Calculated properties

crystal; space group; functional; ΔE(VB1–VB2) [eV]
C14H18Cl2N2; No. 5; r2SCAN+rVV10; 0.18
K2TbDyTe4; No. 10; r2SCAN+rVV10; 0.00